Calculated properties

PBEsol ΔSCF on r2SCAN+rVV10 geometries gives a Si atom (bonded to H and 3 Cl) of intact adsorbed SiHCl3 on clean anatase-TiO2(101) slab (adsorption density 0.86 nm⁻²) (remark: its lab check passed, but had no case like this; at best metastable, as a reacted form is lower) a Si 2p3/2 core ionization energy (relative to the vacuum level of the surface with no adsorbate, calibrated using one experimental peak) of 108.69 eV.